Calculated properties

According to r2SCAN+rVV10, the reaction Si-CH3 + HBr → Si-Br + CH4 of one molecule with one Si-CH3 bond in a-SiCN:H with 39 at.% H (modeled as Si36N22C28H54) (at one 1.87 Å bond picked for a low product, with the attacked Si bonded to 2 N and 2 C, and the leaving C to 3 H and 1 Si at angles of 110°, 111° and 113° to the bond, with the molecule beside it, before it reacts) (remark: the glass is a bond-switching model) has a distance from the attacked Si to the leaving C of 1.89 Å, a distance from the attacked Si to the molecule's Br of 3.91 Å, a distance from the molecule's Br to the transferred H of 1.43 Å and a distance from the leaving C to the transferred H of 2.04 Å.
According to r2SCAN+rVV10, the reaction Si-CH3 + H2O → Si-OH + CH4 of one molecule with one Si-CH3 bond in amorphous hydrogenated silicon carbide (a-SiC:H) containing 42 at.% hydrogen (Si40C44H60 model) (at one 1.89 Å bond picked for a low product, with the attacked Si bonded to 3 C and 1 Si, and the leaving C to 3 H and 1 Si at angles of 107°, 107° and 119° to the bond, with the molecule beside it, before it reacts) (remark: the glass is a bond-switching model) has a distance from the attacked Si to the leaving C of 1.91 Å, a distance from the attacked Si to the molecule's O of 2.29 Å, a distance from the molecule's O to the transferred H of 0.98 Å and a distance from the leaving C to the transferred H of 2.57 Å.